[RPBE//rev-vdW-DF2] CH3CHCH adsorbed on Al-terminated RuAl(100) (remark: the same calculation in rev-vdW-DF2 missed its lab check): formation energy relative to CH4(g) and H2(g) = 3.20 eV
[HSE06 (relaxed in HSE06)] fluorine incorporated in place of oxygen in an amorphous In-Ga-O network (In-to-Ga ratio of 3 to 1), at an O site originally bonded to Ga at 1.95 Å, In at 2.14 Å, In at 2.26 Å, In at 2.45 Å, Fermi level at the conduction band minimum, against ½F2 and ½O2 (remark: a learned potential made the glass; not checked against measurements; one site in one model): defect formation energy, q = +1 = -1.10 eV
[HSE06 (relaxed in HSE06)] Cl_i in a-In-Ga-Zn-O (In:Ga:Zn = 3:1:1), at a site where it rests at charge -1 as a chloride ion, with Cl bonded to In at 2.60 Å, In at 2.65 Å, In at 2.85 Å, Fermi level at the conduction band minimum, against ½Cl2 (remark: a learned potential made the glass; not checked against measurements; one site in one model): defect formation energy, q = -1 = -0.63 eV
[RPBE//rev-vdW-DF2] star-C4 adsorbed on Si-terminated NbSi2(10-12), star-C4: three bare carbon atoms around a fourth (remark: the same calculation in rev-vdW-DF2 missed its lab check): formation energy relative to CH4(g) and H2(g) = 7.19 eV